BLYP gives NbMo4 in P-1 a calculated bandgap energy of 0.0 eV.